Simulation summary

According to r²SCAN, an In atom (bonded to 5 O and 1 H; to 6 O without the defect; 2.14 Å from the defect) at an O vacancy holding two H (charge +2; as one H on metal and a hydroxyl; the missing O was bonded to 2 In and 1 Ga; nearest metals Ga at 1.8 Å, In at 2.1 Å, In at 3.0 Å, Ga at 3.7 Å and Ga at 3.7 Å) in InGaZnO4 in the amorphous phase (remark: such values missed their lab check, which had only other elements; a learned potential made the glass) has a ¹¹⁵In quadrupolar coupling constant C_Q of -304 MHz and a η (EFG) of 0.46.

According to r2SCAN with HSE06 band edges, the tantalum interstitial in B20 RuSi (growth conditions chosen to minimise the dopant's formation energy, Ta chemical potential -0.8 eV referenced to the element) (remark: an unsure finite-size correction; a lower state may be missing; not checked against measurements) has a ΔEf(q = +2) with the Fermi energy at the VBM of 5.71 eV.